DFT results

r2SCAN gives gold-197 Mössbauer spectra of Au2 In3 Sr3 (space group Cmcm, orthorhombic) a quadrupole splitting (Au) of 2.12 mm/s, a field gradient Vzz (Au) of 19.9 ×10²¹ V/m² and a field gradient's asymmetry (Au) of 0.12. r²SCAN+rVV10 gives Pu3 Rb4 S8 U1 (space group R-3m, rhombohedral) a mean Bader basin volume (Rb) of 27.8 Å³, a mean Bader basin volume (U) of 21.3 Å³, a mean Bader basin volume (Pu) of 21.1 Å³ and a mean Bader basin volume (S) of 32.3 Å³. r²SCAN+rVV10 predicts that the 197Au Mössbauer spectrum of Ag3Au2Br8 (space group P-1) has a quadrupole splitting (Au) of 1.07 mm/s, a field gradient Vzz (Au) of 10.1 ×10²¹ V/m² and a field gradient's asymmetry (Au) of 0.05. r²SCAN + spin-orbit coupling gives Cs1 Gd1 O8 W2 (space group P-3m1, trigonal) an orbital moments (spins along c, Gd) of 0.015 μB and an orbital moments (spins along a, Gd) of 0.015 μB. r²SCAN+rVV10 predicts that Ir(111) on rutile-structured TiO$_{2}$(110) (remark: this method failed a lab check: a work of adhesion's change between two substrates) has a work of separation of 0.79 J/m², a work of adhesion (at most twice the metal's surface energy) of 0.79 J/m² and a contact angle of 137 degrees. r²SCAN+rVV10 gives Au1 Ge1 Se3 (space group C2/m, monoclinic) a field gradient Vzz (Au) of 26.7 ×10²¹ V/m², a field gradient's asymmetry (Au) of 0.21, a quadrupole coupling size (Au) of 354 MHz and a highest NQR line (Au) of 178 MHz. r²SCAN+rVV10 predicts that Bi4 Pd1 Pt2 (space group C2/m, monoclinic) has a field gradient Vzz (Pt) of -2.84 ×10²¹ V/m² and a field gradient's asymmetry (Pt) of 0.41. r²SCAN + spin-orbit coupling gives Fe1 Ge2 In3 La3 (space group P-62m, hexagonal) an orbital moments (spins along [210], La) of -0.004 μB. HSE06 gives Li3 Sc1 Se6 Ti2 (space group C2/m, monoclinic) a theoretical least direct gap of 1.57 eV. r2SCAN predicts that Ca6N3Se (space group P21/m) has an electron density of states mass of 2.2 m_e, an effective density of conduction states at 300 K of 8.1e+19 per cm³, a distance to the next conduction band of its spin of 0.28 eV, a hole mass of 5.9 m_e, a hole density of states mass of 11 m_e and an effective density of valence states at 300 K of 9.5e+20 per cm³. r2SCAN predicts that B4 Ir4 Y1 (space group P4$_{2}$/n, tetragonal) has a lowest plasmon of 21.63 eV and a width of hyperbolic range of 0.00 eV. r²SCAN+rVV10 shifted to the HSE06 gap gives C4H4N2NiO10V4 (space group Cmcm) a refractive index at 589 nm of 2.51. r2SCAN predicts that Ca3Sc2Ge3O12 (space group Ia-3d) (at 300 K) has a frequency below which heat is carried (50%) of 54 cm-1 and a frequency below which heat is carried (90%) of 171 cm-1. r²SCAN + spin-orbit coupling predicts that Cr1 P1 Zr1 (space group Pnma, orthorhombic) has a magnetic anisotropy constant of 0.049 MJ/m³ and a magnetic anisotropy energy of 0.014 meV per magnetic atom. r2SCAN gives Cr2VS4 (space group C2/m) a vibrational entropy (50 K) of 6.3 J/(mol K). r²SCAN+rVV10 predicts that In1 O1 Y3 (space group P-1, triclinic) has a net moment of 0.00 μB per atom.